When an H atom (neighbours Zn at 1.77 Å (which has 4 O), In at 2.02 Å (5 O), In at 2.14 Å (4 O); nearest O at 2.35 and 2.55 Å) at an O vacancy with one H 3.1 Å away (charge 0; as H on metal; the missing O was bonded to 3 In and 1 Zn; the metals nearest to the vacant site are In at 1.8 Å, In at 2.2 Å, In at 2.2 Å, In at 3.4 Å and In at 3.5 Å) in amorphous indium-zinc oxide (2:1 In:Zn) is calculated with r2SCAN meta-GGA (remark: not checked against measurements; a learned potential made the glass; the structure isn't a minimum in HSE06; this form is never the stable one in HSE06), the isotropic hyperfine constant A_iso of ¹H is 123 MHz, the principal value of A(¹H) with the smallest magnitude is 121 MHz, the principal ¹H hyperfine coupling constant of intermediate magnitude is 123 MHz and the strongest principal hyperfine coupling to the hydrogen-1 nucleus is 126 MHz.
When an H atom (neighbours Ga at 1.64 Å (which has 4 O), In at 2.14 Å (5 O); nearest O at 2.49 and 2.56 Å) at an O vacancy with one H 3.2 Å away (charge 0; as H on metal; the missing O was bonded to 1 In and 2 Ga; the metals nearest to the vacant site are In at 1.6 Å, Ga at 2.0 Å, Ga at 2.7 Å, Ga at 3.5 Å and In at 3.7 Å) in amorphous indium-gallium oxide (1:1 In:Ga) is calculated with LAK on r2SCAN geometries (remark: not checked against measurements; a learned potential made the glass; this form is never the stable one in HSE06), the isotropic hyperfine constant A_iso of ¹H is 13.8 MHz, the principal value of A(¹H) with the smallest magnitude is 11.9 MHz, the principal ¹H hyperfine coupling constant of intermediate magnitude is 12.6 MHz and the strongest principal hyperfine coupling to the hydrogen-1 nucleus is 17.0 MHz.
We ran HSE06 on r2SCAN geometries on an H atom (neighbours Ga at 1.76 Å (which has 4 O), In at 1.84 Å (5 O); nearest O at 2.30 and 2.33 Å) at an O vacancy with one H 3.4 Å away (charge 0; as H on metal; the missing O was bonded to 2 In and 2 Ga; the metals nearest to the vacant site are Ga at 1.9 Å, In at 2.0 Å, Zn at 2.2 Å, Ga at 2.9 Å and Zn at 3.7 Å) in a-InGaZnO (In:Ga:Zn = 3:2:1) (remark: not checked against measurements; a learned potential made the glass; this form is never the stable one in HSE06) and found that its isotropic hyperfine constant A_iso of ¹H is 24.2 MHz, its principal value of A(¹H) with the smallest magnitude is 22.4 MHz, its principal ¹H hyperfine coupling constant of intermediate magnitude is 23.0 MHz and its strongest principal hyperfine coupling to the hydrogen-1 nucleus is 27.1 MHz.
We ran r2SCAN meta-GGA on an H atom (neighbours In at 1.78 Å (which has 3 O), In at 2.12 Å (5 O); nearest O at 2.61 and 2.70 Å) at an O vacancy with one H 2.3 Å away (charge 0; as H on metal; the missing O was bonded to 4 In; the metals nearest to the vacant site are In at 1.9 Å, In at 2.3 Å, In at 2.6 Å, In at 2.8 Å and In at 3.5 Å) in amorphous In-Ga-Zn oxide (In:Ga:Zn = 2:1:1) (remark: not checked against measurements; a learned potential made the glass; this form is never the stable one in HSE06) and found that its isotropic hyperfine constant A_iso of ¹H is 42.3 MHz, its principal value of A(¹H) with the smallest magnitude is 40.6 MHz, its principal ¹H hyperfine coupling constant of intermediate magnitude is 40.9 MHz and its strongest principal hyperfine coupling to the hydrogen-1 nucleus is 45.4 MHz.
We ran HSE06 on r2SCAN geometries on an H atom (neighbours Ga at 1.71 Å (which has 4 O), Zn at 1.74 Å (3 O); nearest O at 2.61 and 2.64 Å) at an O vacancy holding one H (charge 0; as H on metal; the missing O was bonded to 2 Ga and 1 Zn; nearest metals Ga at 1.8 Å, Zn at 2.0 Å, Ga at 2.2 Å, Ga at 2.6 Å and Ga at 2.8 Å) in amorphous Ga-Zn oxide (Ga:Zn = 5:1) (remark: not checked against measurements; a learned potential made the glass; it may ionize in a larger cell; this form is never the stable one in HSE06) and found that its isotropic hyperfine constant A_iso of ¹H is 101 MHz, its principal value of A(¹H) with the smallest magnitude is 96.0 MHz, its principal ¹H hyperfine coupling constant of intermediate magnitude is 97.0 MHz and its strongest principal hyperfine coupling to the hydrogen-1 nucleus is 111 MHz.
We ran HSE06 on r2SCAN geometries on an H atom (neighbours Ga at 1.69 Å (which has 3 O), Ga at 1.74 Å (3 O); nearest O at 2.60 and 2.63 Å) at an O vacancy holding one H (charge 0; as H on metal; the missing O was bonded to 2 Ga and 1 Zn; nearest metals Ga at 1.8 Å, Ga at 1.8 Å, Zn at 2.2 Å, Ga at 3.0 Å and Zn at 3.1 Å) in amorphous gallium-zinc oxide (2:1 Ga:Zn) (remark: not checked against measurements; a learned potential made the glass; this form is never the stable one in HSE06) and found that its isotropic hyperfine constant A_iso of ¹H is 1.6 MHz, its principal value of A(¹H) with the smallest magnitude is 0.5 MHz, its principal ¹H hyperfine coupling constant of intermediate magnitude is 0.6 MHz and its strongest principal hyperfine coupling to the hydrogen-1 nucleus is 3.6 MHz.
When an H atom (neighbours Ga at 1.67 Å (which has 3 O), Zn at 1.75 Å (3 O); nearest O at 2.79 and 2.94 Å) at an O vacancy holding one H (charge 0; as H on metal; the missing O was bonded to 2 Ga and 1 Zn; nearest metals Ga at 2.0 Å, Zn at 2.0 Å, Ga at 2.1 Å, Ga at 3.4 Å and Zn at 3.9 Å) in a-InGaZnO (In:Ga:Zn = 1:3:2) is calculated with LAK on r2SCAN geometries (remark: not checked against measurements; a learned potential made the glass; this form is never the stable one in HSE06), the isotropic hyperfine constant A_iso of ¹H is 59.2 MHz, the principal value of A(¹H) with the smallest magnitude is 53.2 MHz, the principal ¹H hyperfine coupling constant of intermediate magnitude is 54.8 MHz and the strongest principal hyperfine coupling to the hydrogen-1 nucleus is 69.7 MHz.
We ran LAK on r2SCAN geometries on an H atom (neighbours Zn at 1.60 Å (which has 3 O), Zn at 1.89 Å (4 O); nearest O at 2.78 and 2.78 Å) at an O vacancy holding one H (charge 0; as H on metal; the missing O was bonded to 1 Ga and 2 Zn; nearest metals Zn at 1.7 Å, Ga at 1.8 Å, Zn at 2.1 Å, Zn at 3.1 Å and Zn at 3.2 Å) in a-InGaZnO (In:Ga:Zn = 1:1:4) (remark: not checked against measurements; a learned potential made the glass; it may ionize in a larger cell; this form is never the stable one in HSE06) and found that its isotropic hyperfine constant A_iso of ¹H is 141 MHz, its principal value of A(¹H) with the smallest magnitude is 138 MHz, its principal ¹H hyperfine coupling constant of intermediate magnitude is 139 MHz and its strongest principal hyperfine coupling to the hydrogen-1 nucleus is 147 MHz.